Simulation summary

B_i at the ⟨100⟩ edge dislocation in cubic molybdenum in Im-3m (b = ⟨100⟩, ξ ∥ ⟨011⟩, (011) glide plane, defect repeated periodically every 8.9 Å along the line) was studied in DFT (PBEsol), where its B nearest-neighbour distance at the dislocation core equals 2.3 Å, its Löwdin Q(B), core site equals -0.89 e, its distance r from the core center, most stable site equals 1.0 Å and its percentage excess in Voronoi volume at its preferred site in the pristine core equals 12.2 %.